Simulation summary

formula; symmetry; case; expt.; functional; remark; result
Al2O3; R-3; neutral H interstitial, 70-atom cell, O-rich; -; MACE-MPA-0+D3(BJ) (machine-learned potential); -; defect formation enthalpy ΔH_f 0.54 eV
CuCo; #12; (100) face, 4.0 Å thick layer; -; r2SCAN meta-GGA; -; total magnetic moment per atom 0.87 μ_B/atom
diamond cubic Si; #227; -; bulk modulus 97.8 GPa; rSCAN; -; bulk modulus K 97 GPa
MgZnCl4; C2/m; sheet, 2 layers; -; SevenNet-0+D3(BJ) (machine-learned potential); -; cleaving energy 0.18 J/m²
MnMgO2; #12; -; -; r2SCAN meta-GGA; -; "a-axis lattice constant 5.231 Å; lattice constant b 3.049 Å; length of lattice vector c 5.326 Å"
SnPbGe2Se2S2; P1; -; -; r2SCAN meta-GGA; doubtful: it includes the strain energy of another functional's geometry; ΔH_mix relative to SnGe3Se2S2 (Pm) and SnPb3Se2S2 (Pm) 4.432 meV atom⁻¹
LiMnNbO4; P4322; neutral Li-on-Mn antisite, 28-atom cell; -; PBE+U; -; "net magnetic moment of the simulation cell (spin only) 14 μ_B; largest atomic spin magnetic moment 4.625 μ_B"
MgBeO2; #156; (11-20) face, 4.5 Å thick layer; -; DFT-LDA; doubtful: it includes the strain energy of another functional's geometry; surface energy per unit area 1.08 J/m²
MgGeSn2O6; #146; -; -; r2SCAN meta-GGA; -; hole effective mass m_h* harmonically averaged over directions 1.990 m0
LaAsTe; Pnma; (010) surface, 8.3 Å film; -; HSE06@PBE; -; calculated band gap 1.34 eV
ordered AlAs0.5Sb0.5; #156; (11-20) face, 12.5 Å thick layer; -; HSE06 hybrid DFT; -; EA 3.68 eV
C54 TiGe2; -; (001) face, 13.1 Å thick layer; -; r2SCAN meta-GGA; -; "average nearest-neighbor distance ⟨d_NN⟩ 2.614 Å; z_max − z_min of the slab's atomic positions 11.23 Å; minimum atomic pair distance r_min 2.563 Å"
Sc4O3Se2S; #5; (100) face, 13.2 Å thick layer; -; DFT-LDA; doubtful: it includes the strain energy of another functional's geometry; surface energy per unit area 0.01 J/m²
Al4Ni3; #12; (001) face, 9.1 Å thick layer; -; DFT (PBE); doubtful; N(E) within ~0.2 eV of E_F 0.556 states/eV per atom
AlLiSi; #129; Cd substituting for Al (Cd_Al), doped with 6.25% cadmium; -; DFT (PBEsol); -; N(E) within ~0.4 eV of E_F 0.194 states/eV per atom
ordered Ga0.5Al0.5Sb; #8; -; -; DFT (PBE); -; mean atomic volume 23.9 Å³/atom
BaWO4; I41/amd; (110) surface, 11.3 Å film; -; HSE06@PBE; -; ionization energy 8.23 eV
Ni6PtPdCo6Fe2; #121; -; -; DFT (PBEsol); -; mean atomic volume 11.1 Å³/atom
breithauptite (NiSb); #194; (10-10) face, 10.3 Å thick layer; -; r2SCAN meta-GGA; -; N(E) within ~0.2 eV of E_F 0.659 states/eV per atom
ordered Sn0.125Si0.875C; #6; -; -; HSE06 hybrid DFT; -; "calculated largest energy gap near the Fermi level 2.367 eV; calculated occupied-unoccupied gap 2.367 eV"
Al2GaP3; #44; (010) face, 17.4 Å thick layer; -; r2SCAN meta-GGA; -; ionization energy 5.82 eV
GaSe; -; neutral Se vacancy (V_Se) in a sheet, selenium-rich, 36 atoms/cell; -; DFT (PBEsol); -; defect formation enthalpy ΔH_f 2.72 eV
HfZr2Ti2N5; C2/m; -; -; DFT (PBE); -; "a-axis lattice constant 9.965 Å; lattice constant b 4.474 Å; length of lattice vector c 7.049 Å; ∠(a, c) of the conventional cell 134.9 degrees"
tetragonal InTlSe2; -; (101) face, 10.4 Å thick layer; -; DFT (PBEsol); -; surface energy per unit area 0.46 J/m²